HSE06, on the structure from r²SCAN, of the electrons alone, at long wavelengths predicts that monoclinic Gd₂MgZrO₆ in P2₁/c, No. 14 has a refractive index of 2.010 and a birefringence of 0.054. r²SCAN+rVV10 gives monoclinic ordered MgSn₀.₅Ge₀.₅P₂ in Pc, No. 7 a bulk modulus of 68 GPa. a search for hops corrected in HSE06 (with a learned potential, which alone relaxed some or all structures) predicts that TiSnO4 in Pmma (ion: O, by: vacancy, directions: 1) has a migration barrier for O by vacancies along the easiest path, by HSE06 of 0.10 eV. HSE06 predicts that SrGe3SiO9 in P321 has a formation energy of -2.19 eV per atom.